crystal	symmetry	case	functional	remark	result
RbSrRhF<sub>6</sub>	F-43m, No. 216	-	r2SCAN	-	formation energy -2.88 eV atom⁻¹
Zr<sub>8</sub>Fe<sub>3</sub>Pt	C222, No. 21	-	MACE-MPA-0 (machine-learned potential)	-	frequency of the lowest Γ-point optical mode (negative values denote imaginary frequencies) 52.98 cm-1
MnFe3PtNi3	Cm	+2.4% shear strain between [010] and [001]	PBEsol	not the ground state	avg. NN distance r<sub>NN</sub> 2.474 Å; smallest first-neighbour distance of iron 2.429 Å; maximum first-shell bond length around iron 2.621 Å
B5AlN4P2	R3	-1% biaxial strain in the (0001) plane	TASK	-	conduction-band effective mass 0.60 m0
Ag<sub>2</sub>CuAsS<sub>4</sub>	Ama2, No. 40	-	r2SCAN	-	cell volume per atom 20.7 Å³/atom
AuGaGeSe<sub>4</sub>	I-4, No. 82	-	PBEsol	-	Θ<sub>D</sub> (elastic) 208.4 K
Fe3N2	I4/mmm	no spin	MS-B86bl	-	N(E) within ~0.4 eV of E<sub>F</sub> 1.452 states/eV per atom; E − E<sub>FM</sub> (reference started ferromagnetic) 358.9 meV per Fe atom
CoAu<sub>5</sub>	Cmmm, No. 65	-	PET-OMat-S (machine-learned potential)	not the ground state	bulk modulus 133 GPa
Ge2O3	R-3	-	rev-vdW-DF2	-	formation energy -1.61 eV atom⁻¹
FeIr<sub>4</sub>Ni<sub>4</sub>	I4/mmm, No. 139	-	PBEsol	-	cell volume per atom 12.3 Å³/atom
LaTlS<sub>2</sub>	R-3m, No. 166	-	PBEsol	-	second-order elastic constant C<sub>13</sub> 32.58 GPa; second-order elastic constant C<sub>33</sub> 63.84 GPa; second-order elastic constant C<sub>44</sub> 25.80 GPa; ν<sub>VRH</sub> 0.285; polycrystalline longitudinal sound velocity 3.562 km s⁻¹; polycrystalline transverse sound velocity 1.952 km s⁻¹
NiVO<sub>4</sub>	C2/m, No. 12	-	PBEsol	doubtful	bulk modulus 168 GPa
MgMnCoPt	P-42m	+2% biaxial strain in the (100) plane	HSE06	doubtful: the cells may be in different spin or electronic states, so their differences needn't come from the stated change	magnetic moment per atom 1.51 μB/atom
GaAl5P4Sb2	Cm	on the lattice of GaAl5P4As2	LDA	-	conduction-band effective mass 0.33 m0
Ba3Au4In2	C2/m	-2.4% uniaxial strain along [010], other dimensions held	r2SCAN	-	N(E) within ~0.2 eV of E<sub>F</sub> 0.610 states/eV per atom; uniaxial stress (tension positive) -1.519 GPa
InAuSb	F-43m, No. 216	-	LDA	-	formation energy -0.01 eV atom⁻¹